DFT results

Hf2SnSb3 (P-4m2), (100) biaxial strain, ε = +2.25% by PET-OMAD-S (machine-learned potential) → lowest zone-centre optic mode frequency (negative when imaginary) 61.83 cm-1
Sn2Pb3Se2Te3 (R3m), under uniaxial strain of -2.4% in the [1-100] direction by HSE → calculated minimum vertical band gap 0.560 eV
CaRh2O6 (P-31m) by r²SCAN → total magnetic moment per atom 0.44 μB per atom
Sc2Ni2Ge (Immm) by vdW-DF2 → DOS within ~0.2 eV of EF 0.822 states/eV per atom